Relaxed structures from a DFT study of one V atom on free-standing monolayer h-BN with a Stone-Wales defect

They can include metastable forms and reference structures, such as a clean host or a free molecule. Learned potentials proposed many of the starting structures, and made any amorphous part.

A slab (B36N36V, net moment 1 μB), relaxed in r2SCAN+rVV10:
73
Lattice="14.9964 0 0 -7.4982 12.9873 0 0 0 14" pbc="T T F"
B 4.367 4.702 5.827
N 4.356 6.144 5.8
N 1.851 6.163 5.849
B 3.101 6.868 5.837
N 3.117 3.992 5.854
N 5.615 3.975 5.884
B 1.867 4.728 5.902
B 6.867 4.692 5.92
N 6.861 6.137 5.912
B 0.595 6.879 5.942
B 5.606 6.852 5.877
N 3.087 8.304 5.915
B 5.619 2.536 6.018
N 0.625 4.032 6.037
N 8.116 3.972 6.004
N -0.656 6.166 6.002
B 8.109 6.851 6.045
N 0.585 8.32 5.994
N 5.593 8.289 5.976
B 1.837 9.031 5.997
B 4.332 9.004 6.035
N 4.37 1.823 6.14
N 6.864 1.813 6.073
B 8.12 2.529 6.07
B 3.136 2.569 6.071
N -1.889 3.994 6.15
N 10.615 3.969 6.123
B -0.646 4.723 6.055
B 9.367 4.689 6.055
B 11.858 4.704 6.123
N 9.358 6.136 6.064
N -3.148 6.152 6.102
B -1.906 6.883 6.083
B 10.601 6.866 6.128
B -0.664 9.041 6.111
N 1.831 10.469 6.095
B 0.584 11.195 6.141
V 14.819 0.069 6.248
B 6.852 0.373 6.153
B 9.352 0.364 6.193
N 9.366 1.807 6.158
B 10.628 2.52 6.193
B 0.63 2.615 6.241
N -4.403 8.311 6.24
N -1.917 8.329 6.15
N 8.1 8.29 6.202
B 6.831 8.974 6.214
N 4.312 10.422 6.232
N -0.672 10.481 6.176
B 3.08 11.18 6.202
N 0.597 12.636 6.156
N 11.876 1.797 6.304
N -0.592 1.907 6.276
B 13.13 2.542 6.257
B -3.164 9.05 6.282
B -1.918 11.204 6.296
N -1.9 12.645 6.255
N 3.092 12.622 6.279
B 11.857 0.342 6.402
B 4.364 0.388 6.362
N 1.903 1.887 6.355
B 9.347 9.009 6.378
N -3.182 10.497 6.425
B 5.53 11.121 6.505
N 6.797 10.368 6.593
N 5.537 12.533 6.586
B -4.419 11.22 6.693
N -5.663 10.422 6.755
N -4.365 12.693 6.75
B 2.061 0.648 7.092
B 8.008 10.872 7.172
N 1.046 0.362 8.07
B -6.893 12.133 8.2

A slab (B36N36V, net moment 5 μB), relaxed in r2SCAN+rVV10:
73
Lattice="14.9964 0 0 -7.4982 12.9873 0 0 0 14" pbc="T T F"
B 1.396 0.846 5.871
N 0.007 0.709 6.333
N 1.907 2.073 6.554
N -0.493 2.008 6.805
B 0.688 2.8 6.898
B 3.172 2.583 7.084
B 13.181 2.509 7.18
B 7.092 12.574 7.151
N 11.966 1.728 7.323
N 4.376 1.79 7.28
N -1.833 3.954 7.422
N 0.659 4.109 7.364
B 4.357 0.34 7.517
B 11.973 0.266 7.491
N 6.899 1.769 7.513
N 9.429 1.753 7.518
B 5.638 2.491 7.456
B 8.163 2.476 7.546
B 10.694 2.46 7.455
N 10.669 3.912 7.529
N 3.151 3.988 7.451
B -0.62 4.737 7.526
B 6.892 0.327 7.57
B 9.423 0.311 7.607
N 5.646 3.931 7.599
N 8.158 3.918 7.616
B 9.411 4.633 7.636
B 1.922 4.75 7.555
B 11.902 4.661 7.56
B 7.989 11.104 7.576
N 5.681 12.442 7.55
N -1.871 12.612 7.591
B 6.902 4.636 7.705
B 4.401 4.663 7.679
N -3.114 6.106 7.702
N 9.395 6.077 7.749
N -3.147 10.446 7.746
N -5.688 10.464 7.692
B -4.402 11.184 7.719
B -1.892 11.172 7.723
N -4.362 12.61 7.747
N 0.654 12.596 7.657
N 3.186 12.575 7.674
N -0.628 6.147 7.765
B 10.627 6.827 7.756
B -1.882 6.854 7.775
N -4.389 8.278 7.797
N -1.887 8.291 7.831
B -3.141 9.009 7.788
B 9.348 9.003 7.813
N -0.635 10.452 7.818
B 0.626 11.161 7.802
V 1.424 0.485 7.886
N 1.89 6.142 7.857
N 4.383 6.081 7.938
N 6.892 6.068 7.881
B 8.144 6.789 7.861
B 0.627 6.855 7.873
N 8.13 8.23 7.921
B -0.636 9.012 7.877
N 6.835 10.327 7.941
N 1.872 10.439 7.935
B 3.131 11.142 7.896
B 5.586 11.051 7.89
B 3.14 6.827 7.986
B 5.636 6.781 8.001
N 0.617 8.29 7.961
B 6.867 8.91 8.029
B 1.872 8.997 8.015
N 5.617 8.21 8.129
N 3.117 8.257 8.103
B 4.369 8.95 8.126
N 4.347 10.386 8.062

A slab (B36N36V, net moment 1 μB), relaxed in r2SCAN+rVV10:
73
Lattice="14.9964 0 0 -7.4982 12.9873 0 0 0 14" pbc="T T F"
V -5.672 12.033 5.794
B 1.358 1.017 5.995
N -0.072 0.902 6.288
N 1.85 2.188 6.654
B 7.031 12.65 6.822
N -0.544 2.115 6.893
B 0.662 2.842 7.127
N -4.312 12.482 7.114
N 4.349 1.794 7.245
B 3.13 2.612 7.164
B 4.349 0.317 7.279
B 13.166 2.558 7.324
B 7.993 11.049 7.316
B 11.966 0.294 7.431
N 11.948 1.753 7.373
N 5.694 12.451 7.366
N 6.88 1.77 7.537
B 5.61 2.487 7.496
B 10.678 2.473 7.54
N -5.664 10.426 7.501
B -4.338 11.134 7.536
B 6.882 0.328 7.596
B 9.418 0.32 7.623
N 9.414 1.761 7.561
B 8.144 2.478 7.6
N -1.878 12.607 7.574
N 3.191 12.586 7.636
N 5.631 3.926 7.701
N 8.145 3.919 7.7
N 10.658 3.919 7.683
N -1.848 3.967 7.724
N 3.139 3.984 7.674
B 5.599 11.062 7.732
N 0.651 12.6 7.697
N 0.645 4.088 7.766
B 6.888 4.631 7.795
B 9.4 4.632 7.758
B 4.39 4.661 7.84
B 11.893 4.664 7.809
B 9.362 8.975 7.77
N 6.846 10.337 7.766
N -3.122 10.425 7.848
B -1.879 11.174 7.791
B -0.625 4.728 7.9
B 1.912 4.734 7.88
N 9.392 6.076 7.867
B 8.14 6.785 7.922
B 10.627 6.82 7.923
N 8.133 8.231 7.9
N -4.38 8.272 7.898
N -0.624 10.458 7.948
B 0.634 11.169 7.877
B 3.141 11.154 7.869
N -3.117 6.107 7.971
N 6.888 6.069 7.957
B 6.876 8.921 7.965
B -3.125 8.996 7.959
N 4.37 10.403 7.981
N 1.887 10.451 7.989
N -0.627 6.145 8.13
N 4.388 6.088 8.086
B -1.878 6.849 8.081
B 5.639 6.79 8.075
N 5.631 8.23 8.129
N -1.878 8.289 8.09
B -0.626 9.019 8.09
B 1.885 9.011 8.143
B 4.383 8.968 8.128
N 1.895 6.142 8.155
B 3.147 6.835 8.17
B 0.632 6.857 8.181
N 0.628 8.301 8.188
N 3.134 8.275 8.206

A slab (B36N36V, net moment 1 μB), relaxed in r2SCAN+rVV10:
73
Lattice="14.9964 0 0 -7.4982 12.9873 0 0 0 14" pbc="T T F"
V 7.684 12.04 5.63
N 1.995 1.993 6.672
B 0.762 2.725 6.737
N 0.687 4.128 6.743
B 3.239 2.641 6.831
N 3.207 4.072 6.873
B 1.946 4.803 6.885
B 1.785 0.642 7.05
N -0.355 1.888 7.004
B -0.588 4.745 7.016
N 4.415 1.841 7.068
N 1.901 6.205 7.148
B 4.301 0.403 7.245
N 0.277 0.595 7.209
B 13.282 2.442 7.247
B 5.681 2.528 7.218
N -1.78 3.924 7.174
B 4.441 4.728 7.173
N -0.624 6.181 7.17
B 0.627 6.9 7.247
N 5.68 3.971 7.255
B 11.951 4.649 7.346
B -1.88 6.884 7.338
N -4.54 12.723 7.307
B 6.866 0.358 7.445
N 6.921 1.794 7.367
B 8.198 2.487 7.448
N 10.715 3.907 7.446
N -3.096 6.112 7.399
N 4.398 6.135 7.426
B 3.141 6.867 7.43
N -1.917 8.333 7.435
N -1.934 12.659 7.404
N 12.036 1.711 7.514
N 9.463 1.761 7.528
B 10.749 2.453 7.494
N 8.191 3.929 7.469
B 9.449 4.637 7.512
B 6.932 4.658 7.458
N 0.598 8.325 7.458
B -0.664 9.048 7.479
B -3.18 9.059 7.529
N -3.228 10.522 7.515
N -0.681 10.491 7.544
B -1.948 11.217 7.485
B -4.517 11.253 7.542
B 9.423 0.322 7.64
N 9.417 6.083 7.609
B 10.644 6.836 7.555
N -4.401 8.295 7.625
B 0.593 11.184 7.635
N 0.629 12.623 7.59
N 6.905 6.083 7.657
B 5.636 6.793 7.711
B 8.158 6.793 7.747
N 3.096 8.268 7.721
B 1.849 9.014 7.658
B 11.993 0.266 7.801
B 9.337 9.006 7.809
N -5.73 10.476 7.802
N 1.84 10.452 7.771
N 3.181 12.583 7.821
N 8.126 8.221 7.942
B 3.104 11.138 7.932
B 7.13 12.537 7.878
N 5.588 8.184 8.027
B 4.336 8.928 8.001
B 7.933 11.078 8.026
N 5.683 12.44 8.076
B 6.843 8.865 8.153
N 4.3 10.356 8.164
B 5.555 11.009 8.268
N 6.794 10.257 8.37

A slab (B36N36V, net moment 1 μB), relaxed in r2SCAN+rVV10:
73
Lattice="14.9964 0 0 -7.4982 12.9873 0 0 0 14" pbc="T T F"
N 6.825 10.342 5.723
N 8.125 8.249 5.795
B 6.853 8.918 5.777
B 8.037 11.116 5.757
B 8.132 6.809 5.931
N 5.604 8.225 5.884
B 9.357 9.021 5.857
N -5.662 10.482 5.873
N 6.881 6.087 6.008
N 9.385 6.101 6.017
B 5.619 6.793 5.988
B 10.619 6.856 6.009
N -4.389 8.305 5.962
N 3.115 8.273 6.034
B 4.367 8.967 5.974
N -3.126 6.146 6.082
N 4.37 6.096 6.099
B 3.123 6.832 6.091
B -1.879 6.875 6.099
B 0.626 6.867 6.145
N -1.89 8.321 6.08
N 0.62 8.31 6.111
B -3.148 9.043 6.062
B -0.635 9.033 6.134
B 1.875 9.016 6.105
N 4.369 10.409 6.064
B 5.626 11.077 6.063
N 8.145 3.937 6.223
B 6.887 4.652 6.171
B 9.396 4.659 6.161
B 11.881 4.707 6.208
N 1.874 6.135 6.174
N -0.625 6.159 6.171
N -3.168 10.488 6.183
N -0.636 10.474 6.217
N 1.884 10.46 6.181
B -4.441 11.214 6.23
B 3.147 11.163 6.2
B 8.154 2.498 6.326
N 5.634 3.943 6.295
N 10.651 3.945 6.26
N -1.869 4.02 6.35
B -0.613 4.727 6.346
B 4.379 4.665 6.269
B -1.9 11.19 6.277
B 0.629 11.18 6.251
N 0.657 12.619 6.336
N 3.215 12.607 6.327
B 6.885 0.347 6.381
B 9.432 0.338 6.351
B 12.008 0.32 6.436
N 6.893 1.787 6.389
N 9.421 1.78 6.364
B 5.631 2.505 6.419
B 10.678 2.497 6.387
N 3.131 3.972 6.432
B 1.883 4.705 6.364
B 7.412 12.498 6.421
N -1.887 12.627 6.396
B 4.345 0.353 6.53
N 11.953 1.781 6.55
N 0.638 4.018 6.513
N 5.785 12.487 6.455
N 4.373 1.8 6.568
B 3.128 2.545 6.649
N -4.433 12.63 6.609
B 13.155 2.627 6.711
B 0.626 2.629 6.94
N 1.892 1.87 6.962
B 1.888 0.414 7.06
N -0.657 2.088 7.256
N -6.851 12.816 7.559
V 13.973 0.523 8.277

A slab (B36N36V, net moment 3 μB), relaxed in r2SCAN+rVV10:
73
Lattice="14.9964 0 0 -7.4982 12.9873 0 0 0 14" pbc="T T F"
V -6.866 12.655 5.829
B 1.904 0.388 8.106
B 14.373 0.388 8.106
N -0.611 1.828 8.149
N 1.892 1.828 8.148
N -5.604 10.477 8.148
N 6.885 10.477 8.149
B 8.139 11.186 8.107
N -6.858 12.645 8.087
N -4.353 12.644 8.148
N 5.634 12.644 8.149
B 4.394 0.381 8.156
B 6.89 0.38 8.164
B 9.387 0.38 8.165
B 11.883 0.381 8.157
N 4.391 1.823 8.156
N 6.889 1.823 8.163
N 9.388 1.823 8.163
N 11.887 1.823 8.157
B 0.64 2.549 8.152
B 3.143 2.548 8.156
B 5.64 2.545 8.16
B 8.139 2.545 8.162
B 10.637 2.545 8.16
B 13.135 2.548 8.156
N -1.86 3.989 8.164
N 0.641 3.989 8.165
N 3.141 3.989 8.164
N 5.64 3.987 8.162
N 8.139 3.987 8.162
N 10.638 3.987 8.162
B -0.61 4.71 8.166
B 1.891 4.71 8.166
B 4.391 4.71 8.164
B 6.889 4.709 8.162
B 9.388 4.709 8.162
B 11.887 4.71 8.164
N -3.109 6.152 8.166
N -0.609 6.152 8.169
N 1.89 6.152 8.169
N 4.39 6.152 8.167
N 6.889 6.151 8.162
N 9.388 6.151 8.162
B -1.859 6.873 8.168
B 0.641 6.874 8.17
B 3.14 6.873 8.169
B 5.639 6.872 8.164
B 8.139 6.872 8.159
B 10.638 6.872 8.163
N -4.357 8.315 8.163
N -1.859 8.316 8.169
N 0.641 8.316 8.171
N 3.14 8.316 8.17
N 5.638 8.315 8.164
N 8.139 8.315 8.156
B -3.108 9.037 8.165
B -0.609 9.038 8.169
B 1.89 9.038 8.17
B 4.389 9.037 8.166
B 6.888 9.034 8.156
B 9.39 9.034 8.155
N -3.107 10.48 8.164
N -0.609 10.481 8.169
N 1.89 10.481 8.17
N 4.388 10.48 8.166
B -4.354 11.2 8.151
B -1.857 11.202 8.165
B 0.641 11.202 8.169
B 3.138 11.202 8.167
B 5.635 11.2 8.152
N -1.857 12.645 8.164
N 0.641 12.645 8.167
N 3.138 12.645 8.165

A slab (B36N36V, net moment 1 μB), relaxed in r2SCAN+rVV10:
73
Lattice="14.9964 0 0 -7.4982 12.9873 0 0 0 14" pbc="T T F"
B -6.899 12.131 5.796
N 1.041 0.36 5.928
B 7.998 10.872 6.826
B 2.053 0.647 6.909
N -5.674 10.422 7.247
B -4.43 11.22 7.311
N -4.374 12.693 7.255
N 6.786 10.367 7.402
N 5.527 12.532 7.404
B 5.52 11.12 7.486
B 11.846 0.341 7.587
B 4.354 0.388 7.646
N 1.893 1.886 7.646
B 9.336 9.009 7.623
N -3.192 10.497 7.578
V 14.809 0.07 7.747
N 11.866 1.797 7.685
N -0.602 1.907 7.712
B 13.12 2.541 7.732
B -3.175 9.049 7.719
B -1.929 11.204 7.708
N 3.082 12.621 7.711
B 9.342 0.363 7.802
N 9.356 1.807 7.838
B 10.618 2.519 7.8
B 0.619 2.615 7.754
N -1.899 3.994 7.841
N -4.414 8.311 7.761
N -1.927 8.328 7.847
N 8.089 8.289 7.799
B 6.82 8.974 7.784
N 4.302 10.421 7.758
N -0.682 10.48 7.823
B 3.07 11.179 7.788
N -1.911 12.644 7.753
N 0.587 12.635 7.843
B 6.842 0.373 7.852
N 4.359 1.822 7.871
N 6.854 1.812 7.934
B 8.11 2.528 7.933
B 3.125 2.568 7.936
N 10.605 3.969 7.871
B -0.656 4.723 7.938
B 9.357 4.688 7.943
B 11.848 4.703 7.87
N 9.348 6.136 7.936
N -3.159 6.151 7.893
B -1.917 6.882 7.912
B 10.59 6.866 7.87
B -0.674 9.04 7.885
N 1.82 10.468 7.898
B 0.574 11.195 7.855
B 5.608 2.535 7.992
N 0.614 4.032 7.959
N 8.105 3.971 7.999
N -0.666 6.165 7.992
B 8.098 6.851 7.957
N 0.574 8.319 8
N 5.582 8.288 8.021
B 1.826 9.031 7.996
B 4.322 9.003 7.959
N 5.605 3.974 8.126
B 1.856 4.727 8.098
B 6.857 4.691 8.086
N 6.851 6.136 8.092
N 1.84 6.162 8.149
B 0.584 6.878 8.053
B 5.595 6.852 8.125
N 3.076 8.303 8.079
N 3.106 3.991 8.151
B 4.356 4.702 8.18
N 4.345 6.143 8.204
B 3.09 6.868 8.162

A slab (B36N36V, net moment 3 μB), relaxed in r2SCAN+rVV10:
73
Lattice="14.9964 0 0 -7.4982 12.9873 0 0 0 14" pbc="T T F"
B 1.893 0.373 5.845
B 4.389 0.372 5.838
B 6.886 0.372 5.838
B 9.382 0.373 5.844
N 1.889 1.815 5.844
N 4.388 1.815 5.84
N 6.887 1.815 5.84
N 9.385 1.815 5.844
B 0.641 2.54 5.844
B 3.139 2.537 5.842
B 5.637 2.537 5.84
B 8.136 2.537 5.842
B 10.633 2.54 5.844
B 13.136 2.541 5.847
N -1.861 3.981 5.835
N 0.639 3.981 5.837
N 3.138 3.98 5.84
N 5.637 3.979 5.841
N 8.136 3.98 5.84
N 10.635 3.981 5.837
B -0.611 4.702 5.835
B 1.889 4.702 5.837
B 4.388 4.701 5.84
B 6.887 4.701 5.841
B 9.385 4.702 5.838
B 11.885 4.702 5.836
N -3.111 6.144 5.833
N -0.611 6.144 5.832
N 1.888 6.144 5.835
N 4.388 6.144 5.84
N 6.887 6.144 5.84
N 9.386 6.144 5.836
B -1.861 6.866 5.832
B 0.639 6.865 5.833
B 3.138 6.864 5.838
B 5.637 6.864 5.842
B 8.137 6.864 5.838
B 10.636 6.865 5.834
N -4.36 8.308 5.833
N -1.861 8.308 5.832
N 0.638 8.308 5.832
N 3.137 8.307 5.837
N 5.637 8.307 5.845
N 8.138 8.307 5.838
B -3.11 9.03 5.833
B -0.612 9.03 5.832
B 1.887 9.029 5.835
B 4.386 9.026 5.845
B 6.888 9.026 5.845
B 9.387 9.029 5.837
N -5.608 10.472 5.837
N -3.11 10.473 5.833
N -0.612 10.473 5.833
N 1.887 10.472 5.836
B -4.359 11.194 5.836
B -1.861 11.195 5.834
B 0.637 11.194 5.835
B 3.134 11.192 5.848
B 8.141 11.192 5.849
N -4.358 12.637 5.837
N -1.861 12.637 5.836
N 0.637 12.637 5.837
B 11.872 0.38 5.892
B 14.399 0.38 5.892
N -0.61 1.82 5.85
N 11.884 1.82 5.85
N 4.384 10.469 5.851
N 6.891 10.469 5.852
B 5.637 11.178 5.892
N -6.855 12.636 5.851
N 3.133 12.636 5.85
N 5.637 12.638 5.911
V 5.633 12.642 8.168

A slab (B36N36V, net moment 3 μB), relaxed in r2SCAN+rVV10:
73
Lattice="14.9964 0 0 -7.4982 12.9873 0 0 0 14" pbc="T T F"
N 1.978 1.99 5.541
B 0.75 2.728 5.642
N 0.667 4.129 5.573
B 3.226 2.639 5.656
N 3.195 4.072 5.662
B 1.931 4.803 5.682
N 4.401 1.838 5.907
B -0.603 4.745 5.881
N 1.886 6.207 5.94
B 1.782 0.669 6.023
N -0.34 1.911 6.043
B 4.429 4.728 5.97
N -0.641 6.181 6.015
B 4.289 0.403 6.112
B 5.668 2.526 6.05
N -1.79 3.925 6.083
N 5.668 3.969 6.069
B 0.611 6.899 6.064
N 6.907 1.792 6.213
B 13.278 2.449 6.205
B 11.938 4.648 6.241
N 4.385 6.134 6.225
B -1.895 6.882 6.203
B 3.126 6.865 6.228
N -4.553 12.721 6.204
B 6.851 0.356 6.299
N 0.309 0.649 6.315
B 8.185 2.485 6.302
N 8.177 3.926 6.323
N 10.702 3.905 6.34
B 6.918 4.655 6.292
N -3.111 6.111 6.283
N -1.933 8.331 6.297
N 0.581 8.323 6.281
B -0.68 9.046 6.323
B -1.965 11.215 6.35
N -1.948 12.658 6.267
N 12.025 1.711 6.417
N 9.449 1.758 6.392
B 10.736 2.451 6.382
B 9.435 4.634 6.388
B 10.629 6.833 6.44
B -3.196 9.056 6.407
N -3.244 10.519 6.391
N -0.698 10.488 6.394
B -4.533 11.247 6.441
N 0.613 12.621 6.441
B 9.406 0.318 6.493
N 6.89 6.08 6.494
N 9.402 6.079 6.488
B 5.621 6.791 6.531
N -4.415 8.292 6.514
N 3.079 8.262 6.534
B 1.833 9.01 6.478
B 0.576 11.181 6.478
B 11.975 0.256 6.644
B 8.142 6.788 6.613
N 1.822 10.447 6.6
B 9.322 9.002 6.706
N -5.743 10.471 6.716
B 7.101 12.504 6.707
N 3.162 12.576 6.661
N 8.11 8.214 6.824
B 4.317 8.918 6.826
B 3.085 11.13 6.763
N 5.57 8.179 6.856
N 5.657 12.411 6.859
B 6.825 8.858 7.014
N 4.277 10.343 6.995
B 7.928 11.075 6.97
B 5.533 10.991 7.09
N 6.774 10.249 7.243
V 0.952 0.249 8.459
